VW3Se8 in Pmm2, neutral W vacancy (site 1 of 3), 24-atom cell, from the pure elements; HSE06+D3(BJ) (remark: doubtful: it includes the strain energy of another functional's geometry); energy of formation: 4.22 eV
orthorhombic C2SiTa4 in No. 63, point defect v_Ta[0] (4-fold site), 42-atom cell, from the pure elements; DFT-r2SCAN; energy of formation: 3.58 eV
ScAg2GaS4 in I-4, neutral Sc vacancy, 32-atom cell, from the pure elements; optPBE-vdW (remark: doubtful: it includes the strain energy of another functional's geometry); energy of formation: 6.35 eV
MgLa2Sn9 in P4/mmm, neutral Mg-on-Sn antisite (site 2 of 4), 24-atom cell, from the pure elements; DFT-HSE06 (remark: doubtful: it includes the strain energy of another functional's geometry); energy of formation: 0.07 eV
trigonal Sb2Se in No. 164, point defect Sb_Se[0] (6-fold site), 36-atom cell, Sb-rich; HSE06+D3(BJ) (remark: doubtful: it includes the strain energy of another functional's geometry); energy of formation: 0.46 eV
Na3VBr6 in C2, neutral Na vacancy (site 2 of 3), 30-atom cell, from the pure elements; WC (remark: doubtful: it includes the strain energy of another functional's geometry); energy of formation: 3.02 eV
cubic AlCr4Te8 in No. 216, point defect v_Cr[0], 26-atom cell, from the pure elements; DFT-r2SCAN; energy of formation: 2.55 eV
rhombohedral Co9MoTi2 in No. 160, point defect v_Co[0] (site 1 of 3), 36-atom cell, from the pure elements; MACE-MPA-0 (machine-learned potential); energy of formation: 1.58 eV